[DFT-LDA] YHg₂ in #191: density of states N(E) averaged over approximately E_F ± 0.2 eV = 0.566 states/eV per atom, ⟨v_F⟩ = 6.276 10⁵ m/s